Zr2AgAuZn4 (space group Amm2)
functional: r2SCAN+SOC
DOS within ~0.2 eV of E_F: 0.446 states/eV per atom

MgGeSe2 (space group P4/mmm)
functional: r2SCAN+rVV10
E_form: -0.81 eV atom⁻¹

stannite-type Cu2CdGeTe4, +4.5% shear strain between [110] and [001]
functional: r2SCAN meta-GGA
average distance from each atom to its closest neighbor: 2.605 Å
shortest bond length from Cd to its first coordination sphere: 2.833 Å
distance from Cd to its farthest first-shell neighbor: 2.849 Å

rhombohedral Ba2BiTaO6, +1.2% shear strain between [1-100] and [0001]
functional: DFT-LDA
remark: doubtful
reciprocal of the direction-averaged inverse hole effective mass: 0.413 m_0

NbNiPt (space group Pma2, #28)
functional: r2SCAN meta-GGA
volume: 14.7 Å3/atom

C18H16S2 (space group P21/c, #14)
functional: HSE06+D3(BJ)
remark: doubtful
reciprocal of the direction-averaged inverse hole effective mass: 2.672 m_0

Lu6P3As2Bi (space group C2/m, #12)
functional: r2SCAN meta-GGA
volume: 23.1 Å3/atom

Sc3Au5 (space group P4/mmm, #123)
functional: GGA-PBEsol
calculated E_g: 0.00 eV

RuAgCu2 (space group P2/m, #10), +3.6% biaxial strain in the (001) plane, other dimensions held
functional: r2SCAN meta-GGA
calculated E_g: 0.00 eV

Al5SeS4 (space group Immm, #71), on the lattice of Sc5SeS4
functional: GGA-PBEsol
DOS within ~0.2 eV of E_F: 0.434 states/eV per atom

TlRbLi2TeSe (space group Pm, #6), -1.5% biaxial strain in the (001) plane
functional: GGA-PBEsol
reciprocal of the direction-averaged inverse hole effective mass: 0.547 m_0
E_strain: 1.790 meV/atom
mean in-plane stress σ_∥ (positive = tensile): -0.669 GPa

TiNb2Pb (space group P42/mmc, #131)
functional: AM05
net magnetic moment μ: 0.00 Bohr magnetons per atom

Mg2FeCu3 (space group R-3m, #166)
functional: GGA-PBEsol
remark: not the ground state
calculated E_g: 0.00 eV

CuZnAlO3 (space group P3m1, #156)
functional: v2-sregTM
DOS within ~0.2 eV of E_F: 0.406 states/eV per atom

MnCo2Zn (space group R-3m, #166)
functional: GGA-PBEsol
remark: not the ground state; doubtful
net magnetic moment μ: 0.00 Bohr magnetons per atom

Cs2InBiI6 (space group R3, #146), +2.25% shear strain between [1-100] and [0001]
functional: GGA-PBEsol
remark: doubtful: the cells may differ in a second way, such as a distortion that only some of them made, so their differences needn't come from the stated change
calculated E_g (direct): 0.419 eV

Ti3VC2P2 (space group P-3m1)
functional: DFT-LDA
remark: doubtful: it includes the strain energy of another functional's geometry
E_form: -1.04 eV atom⁻¹

TiRu2Ni (space group P4/mmm, #123)
functional: MACE-MPA-0 (machine-learned potential)
elastic constant C44: 126.3 GPa
Poisson's ratio (Voigt–Reuss–Hill average): 0.332
v_L (polycrystal): 5.594 km s⁻¹
transverse elastic wave velocity in the polycrystal: 2.803 km s⁻¹
elastic Debye temperature θ_D: 394.1 K

Ca3ScNSb2 (space group Immm)
functional: HSEsol
calculated E_g (direct): 0.748 eV

Zr2AlO5 (space group Cmcm, #63)
functional: GGA-PBEsol
E_form: -3.14 eV atom⁻¹

Pb4Zr3O10 (space group I4/mmm, #139)
functional: HSE06 hybrid DFT
calculated E_g: 3.15 eV

CrPb (space group P21, #4)
functional: PBEsol+DMFT
long-time d-shell moment in the paramagnet (maximum over sites): 4.449 μ_B
largest instantaneous d-shell magnetic moment: 4.519 μ_B

CuPtNi2Al2 (space group Amm2, #38), +1.6% uniaxial strain along [001]
functional: HSE06 hybrid DFT
DOS within ~0.2 eV of E_F: 0.300 states/eV per atom
E_strain: 1.414 meV/atom
σ (uniaxial, tension positive): 2.008 GPa

fluorite-type MgF2
functional: rVV10
incompressibility: 113 GPa
observed: MgF2 (rutile, P42/mnm): bulk modulus 101.6 GPa (isothermal, converted from adiabatic, ultrasonic)